DFT results

Calculations on the aqueous cleavage of the Y-O bond of YF2(H2O)-OY(OH)2(H2O) (a cluster model of Y2O3) by H3PO4 (3 further explicit waters, etchant at 1 mol/L, a path on which the metal first binds the new group) with LC-ωPBE-D3(BJ)/SMD//B3LYP-D4 (remark: this method missed its lab check; includes the metal's uptake of water; the metal may hold too few waters; forms with a further bridge, which can be much lower, were left out) yield a Gibbs free energy of the reactant complex relative to the separated reactants at 25 °C of -140.6 kJ mol⁻¹, a ΔG of TS1 for Y-O bond formation at 25 °C with respect to the separate reactants of -135.6 kJ mol⁻¹, a ΔG of the first intermediate (bond unbroken, new non-aqua ligand on the metal) vs. separated reactants at 25 °C of -172.5 kJ mol⁻¹, a Gibbs free energy of TS2 (Y–O bond formation) relative to the separated reactants at 25 °C of -156.6 kJ mol⁻¹, a second-intermediate free energy referenced to the free reactants (bond not yet broken, entering group other than water bonded to the metal, 25 °C) of -175.7 kJ mol⁻¹ and a ΔG of the product complex vs. separated reactants (25 °C) of -141.7 kJ mol⁻¹. With r2SCAN-D4/SMD//B3LYP-D4, we obtain for the aqueous cleavage of the Ge-O bond of Ge(OH)3-OGe(OH)3 (a cluster model of GeO2) by HF (6 further explicit waters, etchant at 1 mol/L, associative path) (remark: this method missed its lab check) a Gibbs free energy of the reactant complex relative to the separated reactants at 25 °C of 0.1 kJ mol⁻¹, a ΔG of TS1 for Ge-F bond formation at 25 °C with respect to the separate reactants of 9.3 kJ mol⁻¹, a free energy of intermediate 1 (adduct) at 25 °C with respect to the separated reactants of -6.8 kJ mol⁻¹, a ΔG of TS2 vs. separated reactants (H transfer, 25 °C) of -2.3 kJ mol⁻¹, a Gibbs free energy of the second intermediate (adduct) relative to the separated reactants at 25 °C of 0.0 kJ mol⁻¹ and a G(TS3, Ge-O breaking) − ΣG(isolated reactants) at 25 °C of 10.0 kJ mol⁻¹. Calculations on aqueous Si-O scission with OH⁻ as the etching species (Si(OSiH3)F2-OSiH3 cluster for SiO2) (1 further explicit water, etchant at 1 mol/L, associative path) with r2SCAN-D4/SMD//B3LYP-D4 (remark: this method missed its lab check; with so few waters the separated reactants lie too high, so the etchant seems too reactive) yield a Gibbs free energy of the reactant complex relative to the separated reactants at 25 °C of 18.7 kJ mol⁻¹, a ΔG of the adduct intermediate with respect to the separate reactants at 25 °C of -82.7 kJ mol⁻¹, a ΔG‡ of the second TS (Si–O scission with H transfer, 25 °C) measured from the separated reactants of -23.4 kJ mol⁻¹ and a ΔG of the product complex vs. separated reactants (25 °C) of -74.7 kJ mol⁻¹. With ωB97M-V/SMD//B3LYP-D4, we obtain for Si–O bond cleavage in Si(OH)3-OGe(OH)3 (a cluster model of SiGe oxide) by aqueous H2F3⁻ (3 further explicit waters, etchant at 1 mol/L, associative path) (remark: this method missed its lab check) a Gibbs free energy of the reactant complex relative to the separated reactants at 25 °C of -1.2 kJ mol⁻¹, a ΔG of TS1 for Si-F bond formation at 25 °C with respect to the separate reactants of 37.6 kJ mol⁻¹, a free energy of intermediate 1 (adduct) at 25 °C with respect to the separated reactants of 19.2 kJ mol⁻¹, a Gibbs free energy of the second intermediate (adduct) relative to the separated reactants at 25 °C of 14.3 kJ mol⁻¹ and a ΔG of the product complex vs. separated reactants (25 °C) of -11.0 kJ mol⁻¹. Calculations on Ge-Ge bond cleavage by HF in the germanium cluster model Ge(GeH3)(OH)2-GeH3 in water (no further explicit waters, etchant at 1 mol/L, direct path with no adduct) with r2SCAN-D4/SMD//B3LYP-D4 (remark: this method missed its lab check) yield a Gibbs free energy of the reactant complex relative to the separated reactants at 25 °C of -8.0 kJ mol⁻¹, a free energy of the activated complex relative to the isolated reactants, Ge-F bond forming as the Ge-Ge bond breaks with H transfer, 25 °C of 152.7 kJ mol⁻¹ and a ΔG of the product complex vs. separated reactants (25 °C) of -32.6 kJ mol⁻¹. With ωB97M-V/SMD//B3LYP-D4, we obtain for the wet-etch step in which aqueous F⁻ breaks the Si-H bond on silicon (modeled as the cluster Si(SiH3)3-H) (6 further explicit waters, etchant at 1 mol/L, associative path) (remark: this method missed its lab check) a Gibbs free energy of the reactant complex relative to the separated reactants at 25 °C of 21.9 kJ mol⁻¹, a ΔG of TS1 for Si-F bond formation at 25 °C with respect to the separate reactants of 55.5 kJ mol⁻¹, a ΔG of the adduct intermediate with respect to the separate reactants at 25 °C of 52.2 kJ mol⁻¹, a free energy of the Si–H cleavage/H-transfer transition state TS2 at 25 °C relative to the reactants at infinite separation of 117.4 kJ mol⁻¹ and a ΔG of the product complex vs. separated reactants (25 °C) of -3.0 kJ mol⁻¹. With PBE0-D3(BJ)/SMD//B3LYP-D4, we obtain for the reaction of H3PO4 with Si(OH)F2–OSiH3 (model compound for SiO2) that cleaves the Si–O linkage in aqueous solution (1 further explicit water, etchant at 1 mol/L, associative path) (remark: this method missed its lab check) a Gibbs free energy of the reactant complex relative to the separated reactants at 25 °C of 14.8 kJ mol⁻¹, a free energy of intermediate 1 (adduct) at 25 °C with respect to the separated reactants of 24.7 kJ mol⁻¹, a Gibbs free energy of the second intermediate (adduct) relative to the separated reactants at 25 °C of 53.7 kJ mol⁻¹, a G(TS3, Si-O breaking) − ΣG(isolated reactants) at 25 °C of 55.0 kJ mol⁻¹ and a ΔG of the product complex vs. separated reactants (25 °C) of 27.7 kJ mol⁻¹. With r2SCAN-D4/SMD//B3LYP-D4, we obtain for the reaction of H3PO4 with Ga(OH)2(H2O)–PH2 (model compound for GaP) that cleaves the Ga–P linkage in aqueous solution (1 further explicit water, etchant at 1 mol/L, a path on which the metal first binds the new group) (remark: this method missed its lab check; includes the metal's uptake of water; the metal may hold too few waters) a Gibbs free energy of the reactant complex relative to the separated reactants at 25 °C of -41.0 kJ mol⁻¹, a ΔG of TS1 for Ga-O bond formation at 25 °C with respect to the separate reactants of -1.6 kJ mol⁻¹, a ΔG of the first intermediate (bond unbroken, new non-aqua ligand on the metal) vs. separated reactants at 25 °C of -47.0 kJ mol⁻¹, a free energy at 25 °C of the second activated complex (2 hydrogen transfers) relative to the sum of the individual reactant free energies of -1.5 kJ mol⁻¹, a second-intermediate free energy referenced to the free reactants (bond not yet broken, entering group other than water bonded to the metal, 25 °C) of -35.6 kJ mol⁻¹ and a ΔG of the product complex vs. separated reactants (25 °C) of -46.5 kJ mol⁻¹. Calculations on the aqueous cleavage of the Ge-O bond of Ge(GeH3)2(OH)-OGeH3 (a cluster model of germanium's native oxide) by acid hydrolysis with H3O⁺ (3 further explicit waters, etchant at 1 mol/L, associative path) with ωB97M-V/SMD//B3LYP-D4 (remark: this method missed its lab check) yield a Gibbs free energy of the reactant complex relative to the separated reactants at 25 °C of 15.5 kJ mol⁻¹, a ΔG of TS1 for Ge-O bond formation at 25 °C with respect to the separate reactants of 30.9 kJ mol⁻¹, a ΔG of the adduct intermediate with respect to the separate reactants at 25 °C of 26.9 kJ mol⁻¹, a ΔG‡ of the second TS (Ge–O scission with H transfer, 25 °C) measured from the separated reactants of 30.0 kJ mol⁻¹ and a ΔG of the product complex vs. separated reactants (25 °C) of 21.9 kJ mol⁻¹. With LC-ωPBE-D3(BJ)/SMD//B3LYP-D4, we obtain for the oxidation of the Si–Ge bond in SiGe (modeled by the cluster SiH2(OH)-GeH3) by H2O2 combined with HCl in aqueous solution (3 further explicit waters, etchant at 1 mol/L, its parts already together, multistep oxidation) (remark: this method missed its lab check) a Gibbs free energy of the reactant complex relative to the separated reactants at 25 °C of 18.6 kJ mol⁻¹, a free energy of activation from the separated reactants to the first transition state at 25 °C (Si–O bond formation with 2 hydrogen transfers) of 44.5 kJ mol⁻¹, a ΔG of the adduct intermediate with respect to the separate reactants at 25 °C of 36.9 kJ mol⁻¹, a ΔG_rel(TS2) vs. separated reactants, Ge-O making, Si-Ge and O-O breaking, 2 H transfers, 25 °C of 104.4 kJ mol⁻¹ and a ΔG of the product complex vs. separated reactants (25 °C) of -448.1 kJ mol⁻¹. Calculations on the aqueous cleavage of the Si-C bond of Si(OH)3-CH3 (a cluster model of a low-k organosilicate) by HF (1 further explicit water, etchant at 1 mol/L, associative path) with ωB97M-V/SMD//B3LYP-D4 (remark: this method missed its lab check) yield a Gibbs free energy of the reactant complex relative to the separated reactants at 25 °C of 19.7 kJ mol⁻¹, a ΔG of TS1 for Si-F bond formation at 25 °C with respect to the separate reactants of 162.4 kJ mol⁻¹, a ΔG of the adduct intermediate with respect to the separate reactants at 25 °C of 141.5 kJ mol⁻¹, a Gibbs energy at 25 °C of the second transition state, where the Si–C bond is cleaved and hydrogen is transferred, referenced to infinitely separated reactants of 163.1 kJ mol⁻¹ and a ΔG of the product complex vs. separated reactants (25 °C) of -92.2 kJ mol⁻¹. With LC-ωPBE-D3(BJ)/SMD//B3LYP-D4, we obtain for the HF-mediated splitting of the Sn–O bond in the SnF3-OSi(OH)3 cluster model of tin silicate in aqueous media (3 further explicit waters, etchant at 1 mol/L, a path on which the metal first binds the new group) (remark: this method missed its lab check; includes the metal's uptake of water; the metal may hold too few waters; forms with a further bridge, which can be much lower, were left out) a Gibbs free energy of the reactant complex relative to the separated reactants at 25 °C of -104.1 kJ mol⁻¹, a ΔG of TS1 for Sn-F bond formation at 25 °C with respect to the separate reactants of -52.4 kJ mol⁻¹, a ΔG of the first intermediate (bond unbroken, new non-aqua ligand on the metal) vs. separated reactants at 25 °C of -116.7 kJ mol⁻¹, a ΔG of TS2 vs. separated reactants (H transfer, 25 °C) of -111.7 kJ mol⁻¹, a second-intermediate free energy referenced to the free reactants (bond not yet broken, entering group other than water bonded to the metal, 25 °C) of -122.7 kJ mol⁻¹ and a G(TS3, Sn-O breaking) − ΣG(isolated reactants) at 25 °C of -63.6 kJ mol⁻¹. Calculations on the aqueous oxidation of the Si-Si bond of Si(OH)2-Si on an edge of a ten-atom cage cut from silicon and capped with H, as on a (100) face (a cluster model of silicon) by H2O2 with HCl (3 further explicit waters, etchant at 1 mol/L, its parts already together, multistep oxidation) with LC-ωPBE-D3(BJ)/SMD//B3LYP-D4 (remark: this method missed its lab check) yield a Gibbs free energy of the reactant complex relative to the separated reactants at 25 °C of 10.2 kJ mol⁻¹, a free energy of TS1 (Si–O formation with H transfer) relative to the isolated reactants at 25 °C of 55.4 kJ mol⁻¹, a free energy of intermediate 1 (adduct) at 25 °C with respect to the separated reactants of 50.2 kJ mol⁻¹, a Gibbs free energy of the second intermediate (adduct) relative to the separated reactants at 25 °C of 61.9 kJ mol⁻¹, a relative free energy of the third TS with respect to the separated reactants, Si-O forms, Si-Si breaks, O-O breaks and H transfers, 25 °C of 115.8 kJ mol⁻¹ and a ΔG of the product complex vs. separated reactants (25 °C) of -501.7 kJ mol⁻¹. With LC-ωPBE-D3(BJ)/SMD//B3LYP-D4, we obtain for the aqueous cleavage of the Si-C bond of Si(OH)3-CF3 (a cluster model of a low-k film, as made or after a plasma) by F⁻ (3 further explicit waters, etchant at 1 mol/L, associative path) (remark: this method missed its lab check) a Gibbs free energy of the reactant complex relative to the separated reactants at 25 °C of 8.5 kJ mol⁻¹, a ΔG of TS1 for Si-F bond formation at 25 °C with respect to the separate reactants of 23.9 kJ mol⁻¹, a ΔG of the adduct intermediate with respect to the separate reactants at 25 °C of -12.5 kJ mol⁻¹, a Gibbs energy at 25 °C of the second transition state, where the Si–C bond is cleaved and hydrogen is transferred, referenced to infinitely separated reactants of 67.0 kJ mol⁻¹ and a ΔG of the product complex vs. separated reactants (25 °C) of -78.5 kJ mol⁻¹. Calculations on aqueous Ge-O scission with OH⁻ as the etching species (Ge(OH)3-OGe(OH)3 cluster for GeO2) (1 further explicit water, etchant at 1 mol/L, associative path) with ωB97M-V/C-PCM//B3LYP-D4 (remark: this method missed its lab check; with so few waters the separated reactants lie too high, so the etchant seems too reactive) yield a Gibbs free energy of the reactant complex relative to the separated reactants at 25 °C of -69.6 kJ mol⁻¹, a free energy of TS1 (Ge–O formation with H transfer) relative to the isolated reactants at 25 °C of -48.0 kJ mol⁻¹, a ΔG of the adduct intermediate with respect to the separate reactants at 25 °C of -86.7 kJ mol⁻¹, a Gibbs free energy change ΔG on going from the separated reactants to the second TS (Ge–O scission) at 25 °C of -47.2 kJ mol⁻¹ and a ΔG of the product complex vs. separated reactants (25 °C) of -75.2 kJ mol⁻¹. With ωB97M-V/C-PCM//B3LYP-D4, we obtain for Si-N bond cleavage in Si(OH)3-NHSi(OH)3 (silicon nitride cluster model) by HO2⁻ in water, O-O bond of HO2⁻ retained (3 further explicit waters, etchant at 1 mol/L, associative path) (remark: this method missed its lab check) a Gibbs free energy of the reactant complex relative to the separated reactants at 25 °C of -26.2 kJ mol⁻¹, a ΔG of TS1 for Si-O bond formation at 25 °C with respect to the separate reactants of 9.6 kJ mol⁻¹, a free energy of intermediate 1 (adduct) at 25 °C with respect to the separated reactants of -7.5 kJ mol⁻¹, a ΔG of TS2 vs. separated reactants (H transfer, 25 °C) of 26.6 kJ mol⁻¹, a Gibbs free energy of the second intermediate (adduct) relative to the separated reactants at 25 °C of -11.1 kJ mol⁻¹ and a G(TS3, Si-N breaking) − ΣG(isolated reactants) at 25 °C of -0.4 kJ mol⁻¹. With ωB97M-V/SMD//B3LYP-D4, we obtain for the aqueous cleavage of the Si-O bond of Si(OSiH3)2(OH)-OH (a cluster model of SiO2) by HF with HCl (3 further explicit waters, etchant at 1 mol/L, its parts already together, associative path) (remark: this method missed its lab check) a Gibbs free energy of the reactant complex relative to the separated reactants at 25 °C of 21.0 kJ mol⁻¹, a free energy of activation from the separated reactants to the first transition state at 25 °C (Si–F bond formation with 3 hydrogen transfers) of 57.4 kJ mol⁻¹, a ΔG of the adduct intermediate with respect to the separate reactants at 25 °C of 18.9 kJ mol⁻¹, a Gibbs free energy change ΔG on going from the separated reactants to the second TS (Si–O scission) at 25 °C of 28.4 kJ mol⁻¹ and a ΔG of the product complex vs. separated reactants (25 °C) of -3.8 kJ mol⁻¹. With PBE0-D3(BJ)/SMD//B3LYP-D4, we obtain for aqueous HCl-assisted H2O2 oxidation of the Ge-H bond of Ge(SiH3)3-H, a cluster model for SiGe (3 further explicit waters, etchant at 1 mol/L, its parts already together, one-step oxidation) (remark: this method missed its lab check) a Gibbs free energy of the reactant complex relative to the separated reactants at 25 °C of 28.9 kJ mol⁻¹, a Gibbs energy barrier ΔG‡ from separated reactants, new Ge-O and H-O bonds, cleaved Ge-H and O-O bonds and H transfer, 25 °C of 105.1 kJ mol⁻¹ and a ΔG of the product complex vs. separated reactants (25 °C) of -353.9 kJ mol⁻¹. With ωB97M-V/C-PCM//B3LYP-D4, we obtain for the Si-H bond of Si(OSiH3)2(SiH3)-H, a model cluster for native silicon oxide, oxidized by aqueous H2O2 with added HF (3 further explicit waters, etchant at 1 mol/L, its parts already together, multistep oxidation) (remark: this method missed its lab check) a Gibbs free energy of the reactant complex relative to the separated reactants at 25 °C of 36.9 kJ mol⁻¹, a ΔG of the adduct intermediate with respect to the separate reactants at 25 °C of 73.4 kJ mol⁻¹, a Gibbs free energy of TS2 (H–O formation, Si–H and O–O cleavage, H transfer) relative to the separated reactants at 25 °C of 136.0 kJ mol⁻¹ and a ΔG of the product complex vs. separated reactants (25 °C) of -431.0 kJ mol⁻¹. Calculations on SiH(OH)2–GeH3 + H2O (aqueous Si–Ge cleavage assisted by NH3, SiGe cluster model) (3 further explicit waters, etchant at 1 mol/L, associative path) with ωB97M-V/SMD//B3LYP-D4 (remark: this method missed its lab check) yield a Gibbs free energy of the reactant complex relative to the separated reactants at 25 °C of 15.8 kJ mol⁻¹, a free energy of TS1 (Si–O formation with H transfer) relative to the isolated reactants at 25 °C of 52.9 kJ mol⁻¹, a free energy of intermediate 1 (adduct) at 25 °C with respect to the separated reactants of 40.3 kJ mol⁻¹, a relative Gibbs energy ΔG of INT2 (bond cleaved, incoming group bound to the central atom, 25 °C, separated reactants as zero) of -8.1 kJ mol⁻¹, a free energy of the H-transfer transition state TS3 relative to the isolated reactants at 25 °C of 11.0 kJ mol⁻¹ and a ΔG of the product complex vs. separated reactants (25 °C) of -76.3 kJ mol⁻¹. Calculations on hydrolysis of the Sn–O bond in the SnO2 cluster model Sn(OH)F2-OSn(OH)3 by H2O in aqueous solution (3 further explicit waters, in pure water, hydrolysis) with LC-ωPBE-D3(BJ)/SMD//B3LYP-D4 (remark: this method missed its lab check; includes the metal's uptake of water; the metal may hold too few waters; forms with a further bridge, which can be much lower, were left out) yield a Gibbs free energy of the reactant complex relative to the separated reactants at 25 °C of -143.5 kJ mol⁻¹, an activation free energy ΔG‡ for breaking the Sn-O bond at 25 °C (referenced to infinitely separated reactants) of -90.5 kJ mol⁻¹ and a ΔG of the product complex vs. separated reactants (25 °C) of -114.1 kJ mol⁻¹. With PBE0-D3(BJ)/SMD//B3LYP-D4, we obtain for acid hydrolysis of the Si–N bond in the silicon nitride cluster model Si(NH2)3-NH2 by H3O⁺ in aqueous solution (1 further explicit water, etchant at 1 mol/L, associative path) (remark: this method missed its lab check; with so few waters the separated reactants lie too high, so the etchant seems too reactive) a Gibbs free energy of the reactant complex relative to the separated reactants at 25 °C of -57.2 kJ mol⁻¹, a ΔG of TS1 for Si-O bond formation at 25 °C with respect to the separate reactants of -25.7 kJ mol⁻¹, a free energy of intermediate 1 (adduct) at 25 °C with respect to the separated reactants of -33.2 kJ mol⁻¹, a free energy at 25 °C of the second activated complex (2 hydrogen transfers) relative to the sum of the individual reactant free energies of -29.7 kJ mol⁻¹, a Gibbs free energy of the second intermediate (adduct) relative to the separated reactants at 25 °C of -114.6 kJ mol⁻¹ and a G(TS3, Si-N breaking) − ΣG(isolated reactants) at 25 °C of -79.0 kJ mol⁻¹. With r2SCAN-D4/SMD//B3LYP-D4, we obtain for the aqueous oxidation of the Ge-H bond of Ge(GeH3)3-H (a cluster model of germanium) by peracetic acid with HF (3 further explicit waters, etchant at 1 mol/L, its parts already together, one-step oxidation) (remark: this method missed its lab check) a Gibbs free energy of the reactant complex relative to the separated reactants at 25 °C of 22.9 kJ mol⁻¹, a ΔG_TS vs. isolated reactants (Ge–O + H–O formation, Ge–H + O–O scission, T = 25 °C) of 58.6 kJ mol⁻¹ and a ΔG of the product complex vs. separated reactants (25 °C) of -335.1 kJ mol⁻¹. Calculations on acid hydrolysis of the Si–N bond in the silicon nitride cluster model SiF3-NHSiH3 by H3O⁺ in aqueous solution (6 further explicit waters, etchant at 1 mol/L, associative path) with ωB97M-V/C-PCM//B3LYP-D4 (remark: this method missed its lab check) yield a Gibbs free energy of the reactant complex relative to the separated reactants at 25 °C of 34.8 kJ mol⁻¹, a ΔG of TS1 for Si-O bond formation at 25 °C with respect to the separate reactants of 45.9 kJ mol⁻¹, a free energy of intermediate 1 (adduct) at 25 °C with respect to the separated reactants of 39.9 kJ mol⁻¹, a ΔG of TS2 vs. separated reactants (H transfer, 25 °C) of 46.2 kJ mol⁻¹, a Gibbs free energy of the second intermediate (adduct) relative to the separated reactants at 25 °C of 42.9 kJ mol⁻¹ and a free energy of the H-transfer transition state TS3 relative to the isolated reactants at 25 °C of 35.4 kJ mol⁻¹. Calculations on the Ge-Ge bond scission of the Ge model cluster Ge(GeH3)2(OH)-GeH3 by HF in the presence of H3O⁺ in water (3 further explicit waters, etchant at 1 mol/L, its parts already together, associative path) with LC-ωPBE-D3(BJ)/SMD//B3LYP-D4 (remark: this method missed its lab check) yield a Gibbs free energy of the reactant complex relative to the separated reactants at 25 °C of 5.7 kJ mol⁻¹, a free energy of intermediate 1 (adduct) at 25 °C with respect to the separated reactants of 4.3 kJ mol⁻¹, a G_rel of the second TS (Ge–Ge bond rupture, 25 °C, zero at the isolated reactants) of 167.5 kJ mol⁻¹, a relative Gibbs energy ΔG of INT2 (bond cleaved, incoming group bound to the central atom, 25 °C, separated reactants as zero) of 149.4 kJ mol⁻¹, a free energy of the third transition state (2 hydrogen transfers) relative to the isolated reactants at 25 °C of 153.2 kJ mol⁻¹ and a ΔG of the product complex vs. separated reactants (25 °C) of 4.6 kJ mol⁻¹. With ωB97M-V/C-PCM//B3LYP-D4, we obtain for the aqueous-phase hydrolysis of the Hf-O linkage by H3O⁺ in the Hf(OH)F2-OHf(OH)3 cluster representing HfO2 (3 further explicit waters, etchant at 1 mol/L, hydrolysis) (remark: this method missed its lab check; includes the metal's uptake of water; the metal may hold too few waters; forms with a further bridge, which can be much lower, were left out) a Gibbs free energy of the reactant complex relative to the separated reactants at 25 °C of -192.5 kJ mol⁻¹, an activation free energy ΔG‡ for breaking the Hf-O bond at 25 °C (referenced to infinitely separated reactants) of -118.8 kJ mol⁻¹ and a ΔG of the product complex vs. separated reactants (25 °C) of -145.3 kJ mol⁻¹. Calculations on zinc–oxygen bond breaking in Zn(OH)(H2O)2–OSn(OH)3 on reaction with HCl in water (cluster model of an oxide of indium, gallium, zinc or tin, for example IGZO or ITO) (3 further explicit waters, etchant at 1 mol/L, its parts already together, a path on which the metal first binds the new group) with ωB97M-V/C-PCM//B3LYP-D4 (remark: this method missed its lab check; includes the metal's uptake of water; the metal may hold too few waters; forms with a further bridge, which can be much lower, were left out) yield a Gibbs free energy of the reactant complex relative to the separated reactants at 25 °C of -165.6 kJ mol⁻¹, a ΔG of TS1 for Zn-Cl bond formation at 25 °C with respect to the separate reactants of -152.3 kJ mol⁻¹, a ΔG of the intermediate vs. separated reactants (bond intact, new ligand other than H2O on the metal, 25 °C) of -183.7 kJ mol⁻¹, a Gibbs free energy change ΔG on going from the separated reactants to the second TS (Zn–O scission) at 25 °C of -154.0 kJ mol⁻¹ and a ΔG of the product complex vs. separated reactants (25 °C) of -177.2 kJ mol⁻¹. With LC-ωPBE-D3(BJ)/SMD//B3LYP-D4, we obtain for Al–O bond cleavage in AlCl2(H2O)-OAl(OH)2(H2O) (a cluster model of Al2O3) by F⁻ in aqueous solution (3 further explicit waters, etchant at 1 mol/L, a path on which the metal first binds the new group) (remark: this method missed its lab check; includes the metal's uptake of water; the metal may hold too few waters; forms with a further bridge, which can be much lower, were left out) a Gibbs free energy of the reactant complex relative to the separated reactants at 25 °C of -20.2 kJ mol⁻¹, a free energy of TS1 (Al–F formation with H transfer) relative to the isolated reactants at 25 °C of 15.5 kJ mol⁻¹, a ΔG of the intermediate vs. separated reactants (bond intact, new ligand other than H2O on the metal, 25 °C) of -52.9 kJ mol⁻¹, a Gibbs free energy change ΔG on going from the separated reactants to the second TS (Al–O scission) at 25 °C of -7.5 kJ mol⁻¹ and a ΔG of the product complex vs. separated reactants (25 °C) of -35.0 kJ mol⁻¹. With PBE0-D3(BJ)/SMD//B3LYP-D4, we obtain for the aqueous cleavage of the Si-O bond of SiH(CH3)2-OSiH3 (a cluster model of a silylated oxide or low-k film) by HF with H3O⁺ (3 further explicit waters, etchant at 1 mol/L, its parts already together, direct path with no adduct) (remark: this method missed its lab check) a Gibbs free energy of the reactant complex relative to the separated reactants at 25 °C of 27.1 kJ mol⁻¹, a transition-state free energy at 25 °C for silicon–fluorine bond formation, silicon–oxygen bond cleavage and 2 hydrogen transfers, referenced to infinitely separated reactants of 74.5 kJ mol⁻¹ and a ΔG of the product complex vs. separated reactants (25 °C) of 16.0 kJ mol⁻¹. Calculations on the hydrolytic cleavage by H3O⁺(aq) of the Si–O bond in SiH3-OH (3 further explicit waters, etchant at 1 mol/L, associative path) with r2SCAN-D4/SMD//B3LYP-D4 (remark: this method missed its lab check; probably too high, as the hydronium must stay beside the bond) yield a Gibbs free energy of the reactant complex relative to the separated reactants at 25 °C of 23.4 kJ mol⁻¹, a ΔG of the adduct intermediate with respect to the separate reactants at 25 °C of 47.8 kJ mol⁻¹ and a ΔG of the product complex vs. separated reactants (25 °C) of 23.9 kJ mol⁻¹. With LC-ωPBE-D3(BJ)/SMD//B3LYP-D4, we obtain for the aqueous cleavage of the Si-C bond of SiF3-CH2CH2SiH3 (a cluster model of SiC or SiCO) by OH⁻ (3 further explicit waters, etchant at 1 mol/L, associative path) (remark: this method missed its lab check) a Gibbs free energy of the reactant complex relative to the separated reactants at 25 °C of 36.1 kJ mol⁻¹, a ΔG of the adduct intermediate with respect to the separate reactants at 25 °C of -47.4 kJ mol⁻¹, a Gibbs energy of TS II relative to the separated reactants, Si–O bond formation, Si–C bond cleavage and H transfer, 25 °C of 95.7 kJ mol⁻¹ and a ΔG of the product complex vs. separated reactants (25 °C) of -148.4 kJ mol⁻¹. Calculations on the aqueous cleavage of the Ge-O bond of Ge(GeH3)(OH)2-OGeH3 (a cluster model of germanium's native oxide) by H2O2 (keeping its O-O bond) (3 further explicit waters, etchant at 1 mol/L, associative path) with PBE0-D3(BJ)/SMD//B3LYP-D4 (remark: this method missed its lab check) yield a Gibbs free energy of the reactant complex relative to the separated reactants at 25 °C of 14.6 kJ mol⁻¹, a free energy of intermediate 1 (adduct) at 25 °C with respect to the separated reactants of 76.1 kJ mol⁻¹, a Gibbs free energy of the second intermediate (adduct) relative to the separated reactants at 25 °C of 52.1 kJ mol⁻¹ and a ΔG of the product complex vs. separated reactants (25 °C) of 28.7 kJ mol⁻¹.